## Sr2AuGa4Ge3 in P-4m2, Cd_Au center, 1 of 4 replaced
r2SCAN+SOC results
remark: doubtful: it includes the strain energy of another functional's geometry
substitution energy: 0.86 eV

## AgCu2SbTe4 in I-42m, I_Te center, 1 of 20 replaced
GAM results
substitution energy: -0.35 eV

## Mg2Pb4S3Se3 in P1, Sb_S center (site 2 of 3), 1 of 6 replaced
LDA results
remark: doubtful: it includes the strain energy of another functional's geometry
substitution energy: 2.34 eV

## 3R-LaCuO2, Er_La center, 1 of 13 replaced
GGA-PBEsol results
substitution energy: 0.33 eV